Calculated properties

PtRbCsH<sub>4</sub> (I-4m2), under uniaxial strain of +1% in the [100] direction by r2SCAN => volume 23 Å³ per atom